Computed values

Crystal & Symmetry & Case & Functional & Remark & ¹⁷O isotropic hyperfine coupling constant [MHz] & Anisotropic ¹⁷O hyperfine coupling constant b (A∥ = a + 2b) [MHz] \\
\hline
monoclinic hafnia & #14 & substitutional technetium impurity at the hafnium site, charge +1, spin 1, about C1 symmetry, nucleus: O with 1 Tc at 1.93 Å and 2 Hf at 2.14 to 2.20 Å, 1.93 Å from the atom with the most spin & r²SCAN on HSE06 geometries & in a test radical the isotropic part was over 25% off the all-electron value & -7.66 & -5.26 \\